{"compound": "Ge2SnSiO8", "space_group": "P1, no. 1", "method": "MACE-MPA-0 (machine-learned potential)", "remark": "doubtful: the cell and its end members may not have kept one structure", "energy of mixing ΔE_mix (reference states: GeSiO4 and GeSnO4, both in space group C2) [meV per atom]": -2.227}